HSE06-D3(BJ) on r²SCAN+rVV10 geometries gives one N2 molecule on a free-standing h-BN sheet one atomic layer thick with a hole made by removing one N atom and its three nearest neighbours, its 6 edge atoms each bearing a single H (remark: r2SCAN+rVV10 missed its lab check on the few such cases measured; partly strain, at r2SCAN+rVV10's lattice constant) an energy relative to the free gas (at the transition state for passing through) of 1.50 eV and a barrier to pass through the sheet from its physisorption well of 1.66 eV. RPBE-D3(0) on r²SCAN+rVV10 geometries predicts that one N2 molecule on free-standing monolayer 1H-MoS2 with two S vacancies, one in each face and as close as they can be (remark: r2SCAN+rVV10 missed its lab check on the few such cases measured; the gas bonds to the opening on its way, and may stay there; the molecule can also react with the sheet; partly strain, at r2SCAN+rVV10's lattice constant) has an energy relative to the free gas (at the transition state for passing through) of 0.85 eV and a barrier to pass through the sheet from its physisorption well of 1.00 eV.